Ir [Fm-3m], free-standing 0.67 nm thick (111) film, 3 atomic layers, with 7.8 F atoms/nm² adsorbed in an ordered layer on the top face, 300 K, current along [1-21] / r²SCAN (remark: not checked against measurements) / ballistic conductance per unit width 14.1 G₀/nm / ballistic conductance per unit cross-sectional area 1.63 ×10¹⁵ S/m² / Sharvin conductance per unit area relative to the bulk value 0.821 / relative conductivity σ/σ_bulk (constant-τ approximation, same τ for both) 0.654 / ballistic conductance normalized to the clean-film value in the same crystallographic direction 0.798
CHC(O)CHCO* dissociation to CC(O)CHCO* + H* at the (10-11) surface of ruthenium / rev-vdW-DF2 (remark: this method missed its lab check) / activation barrier relative to the adsorbed reactant 0.50 eV
gaseous Co(NH2NH)(tmeda)Cl, tmeda: tetramethylethylenediamine / r2SCAN-D4//ωB97X-D3(BJ) / energy of the doublet relative to the quartet 11.9 kJ/mol
amorphous In-Ga-O with In:Ga = 1:2, O atom (bonded to 2 In and 1 Ga; 3.58 Å from the defect) at interstitial H (charge -1; as a hydroxyl; nearest metals In at 2.4 Å, In at 2.7 Å, In at 2.7 Å, In at 2.8 Å and In at 3.0 Å) / LAK on r2SCAN geometries (remark: such values missed their lab check; a learned potential made the glass; it may ionize in a larger cell; metals trap two of the electrons, and in HSE06 such forms are almost never as stable as charge +1; includes a lasting rearrangement of the glass) / C_Q (e²qQ/h) of ¹⁷O 3.71 MHz
aqueous reaction Si(NH2)(OH)2-NH2 + OH⁻ (Si–N scission, SiN_x cluster model), associative pathway, 3 additional explicit waters, etchant concentration 1 mol/L / ωB97M-V/SMD//B3LYP-D4 (remark: this method missed its lab check) / ΔE_elec of the reactant complex vs. separated reactants -70.8 kJ/mol / TS1 electronic energy relative to infinitely separated reactants (Si-O bond forming, H transferring) -18.8 kJ/mol / electronic energy ΔE of the first intermediate (an adduct) with the separated reactants as zero -62.9 kJ/mol / electronic energy of TS2 (H transfer) relative to the separated reactants -42.6 kJ/mol / electronic energy change on forming the second intermediate (an adduct) from the isolated reactants -69.2 kJ/mol / electronic energy of the third saddle point (H transfer) relative to the separated-reactant limit -56.7 kJ/mol
(110)-oriented W with a (2×1) superstructure of O in threefold hollows (one O per two surface W atoms), reaction Hf(NMe2)4 → Hf(NMe2)3* + NMe2* (Hf(NMe2)4 = tetrakis(dimethylamido)hafnium), 1.13 nm² supercell, gas pressure 10 Pa / transition-state theory on rev-vdW-DF2//r2SCAN+rVV10 (remark: this method missed its lab check on sticking probabilities; no saddle was found; the adsorbed molecule has a nearly broken bond) / log10 of the site-normalised forward rate (s⁻¹) at 250 °C, reverse step neglected 4.1
CNTi2 [I41/amd], cobalt diffusion via vacancies, alloy with ordered site occupancy, diffusing atom at a Ti lattice site, forming a pair with a missing Ti atom / r²SCAN (remark: not checked against measurements) / impurity–vacancy binding energy (positive if attractive) 0.05 eV
near-interface dangling-bond defect on a Si atom bonded to three other Si atoms, in HfO2/SiO2 on (001) silicon, 0.6 Å into the Si from interface 4, the lower (001) face of Si against SiO2, total charge 0, reaction: Si-H + H2O → Si-OH + H2 / RPBE (remark: one path at one site in one model; an end point may not be fully relaxed; not checked against measurements) / ETS − [E(neutral passivated site) + E(H2O, gas)] 2.38 eV
4-atom Ni cluster supported on α-cristobalite SiO2(101) with a single-silanol density of 4.9 nm⁻², lowest total energy among the structures sampled, no cluster-surface reaction / rev-vdW-DF2 (remark: the same calculation in r2SCAN+rVV10 missed its lab check; may include a change of the surface itself; rests on an intact structure that is metastable against reacting with the surface; the program warned about an electronic state; a cluster changed between flat and heaped in this method; the flat form isn't level) / mean adsorption energy per atom relative to free atoms (positive = exothermic) 2.58 eV
amorphous In-Zn-O with In:Zn = 5:1, O atom (bonded to 3 In; 2.66 Å from the defect) at interstitial H (charge +1; as a hydroxyl; nearest metals Zn at 2.6 Å, In at 2.7 Å, Zn at 2.8 Å, In at 2.9 Å and In at 3.2 Å) / r²SCAN (remark: not checked against measurements; a learned potential made the glass; without the cell's charged background, about 0.2 eV higher per unit of positive charge; with the core hole its sign may differ) / initial-state chemical shift of the O 1s binding energy from its mean in the defect-free film -0.09 eV / initial-state ΔBE(O 1s) vs. the same atom without the defect 0.10 eV
CH3NCH2 adsorbed on Al/Ni-terminated NiAl(110) / r2SCAN+rVV10//rev-vdW-DF2 (remark: the same calculation in rev-vdW-DF2 missed its lab check on binding energies) / ΔG_ads (harmonic approximation, 200 °C, 10 Pa) 0.06 eV / ΔG_ads (harmonic approximation, 300 °C, 10 Pa) 0.34 eV / ΔG_ads (harmonic approximation, 400 °C, 10 Pa) 0.61 eV
free-standing (011) slab of monoclinic (P21/c) ZrO2 with 6 cation layers, uncovered surfaces / one-shot HSE06 on r2SCAN+rVV10 orbitals and geometries (remark: not checked against measurements) / E_surf (mean of both faces) 1.48 J/m^2 / energy above the bulk monoclinic (P21/c) polymorph 584.5 meV per cation